HSE gives a single As vacancy near where Al2O3 meets the In-terminated (001) face of InAs (IF 1, upper cation-terminated (001) InAs face against Al2O3, depth 2.0 Å in InAs, NN: 4 In) (remark: one site in one model; one charge is only metastable; a nearby site is lower; a lower state of another sort isn't counted; includes a wider rearrangement of the stack; the defect moves or rebonds away from this site; not converged with the cell's size; this method missed its lab check) an ε(+1/-1) − E_VBM, InAs of 1.07 eV, a (+1/-1) charge transition level below the CBM of InAs of -0.82 eV, a +1/-1 trap level above the valence band edge of amorphous Al2O3 of 3.41 eV and an E_CBM(a-Al2O3) − ε(+1/-1) of 2.03 eV.